DFT results

At the r2SCAN+rVV10 level, an O atom (bonded to H and P; one of 2 alike) of intact adsorbed BuPO3H2 on pristine Cu(111) (coverage 0.67 per nm²) shows a bond length O-H of 0.98 Å, a bond length O-P of 1.58 Å and a height above the adsorbate-free surface's top heavy atom of 3.1 Å.
At the r2SCAN+rVV10 level, a surface O atom (bonded to H and 3 Al; donating an H bond to S; 0.1 Å above the adsorbate-free surface's top heavy atom) beside reacted H2S (split into SH (on Al) and H (on O)) on bare α-Al2O3(1-102) (coverage 0.82 per nm²) (remark: other products may be lower) shows a bond length O-H of 1.01 Å, a shortest bond length O-Al of 1.85 Å, a longest bond length O-Al of 2.15 Å and a hydrogen-bond length from H to its acceptor (donated to S) of 2.07 Å.
According to r2SCAN+rVV10, a surface O atom (bonded to H and Zn, and to Si of the adsorbate; donating an H bond to O; 0.7 Å above the adsorbate-free surface's top heavy atom) beside intact adsorbed SiH4 on (0001)-oriented wurtzite-phase ZnO, surface-hydroxylated to 5.6 bridging OH groups/nm² (coverage 0.92 per nm²) (remark: the slab has an unscreened polarization field; at best metastable, as a reacted form is lower; a bond of the surface opens) has a bond length O-H of 1.03 Å, a bond length O-Zn of 2.04 Å, a bond length O-Si (to the adsorbate) of 1.69 Å and a hydrogen-bond length from H to its acceptor (donated to O) of 1.52 Å.
According to r2SCAN+rVV10, a surface O atom (bonded to H and 2 Hf; 0.1 Å below the adsorbate-free surface's top heavy atom) beside reacted HBr (split into Br (on Hf) and H (on O)) on fluorinated m-HfO$_2$(001) with 7.6 bridging F/nm² (coverage 0.95 per nm²) (remark: one of several forms of this termination; the surface is metastable, as it has a lower form; other products may be lower) has a bond length O-H of 0.97 Å, a shortest bond length O-Hf of 2.08 Å and a longest bond length O-Hf of 2.11 Å.
According to r2SCAN+rVV10, a surface O atom (bonded to H and 2 Ti; 0.9 Å below the adsorbate-free surface's top heavy atom) beside the adsorbed product of the step OH* + MeSO3H → O3SMe* + H2O on hydroxylated anatase TiO2(001), with 4.7 terminal OH per nm² (coverage 0.78 per nm²) (remark: the real surface's full reconstruction is left out; the product may have lower forms) has a bond length O-H of 0.97 Å, a shortest bond length O-Ti of 1.92 Å and a longest bond length O-Ti of 2.60 Å.
At the HSE06 at r2SCAN's lattice level, O on P's site next to interstitial H in zinc-blende GaP [F-43m] (charge +2, Cs symmetry) shows a bond length O-H (at the defect, 64-site cell, one k-point) of 0.969 Å.
At the r2SCAN+rVV10 level, an O atom (bonded to H and C, and to Zr of the surface; donating an H bond to O) of intact adsorbed CF3COOH on clean monoclinic ZrO$_2$($\bar{1}$11) slab (coverage 0.75 per nm²) (remark: at best metastable, as a reacted form is lower; a bond of the surface opens) shows a bond length O-H of 0.99 Å, a bond length O-C of 1.47 Å, a bond length O-Zr (to the surface) of 2.28 Å, a hydrogen-bond length from H to its acceptor (donated to O) of 1.88 Å and a height above the adsorbate-free surface's top heavy atom of 0.7 Å.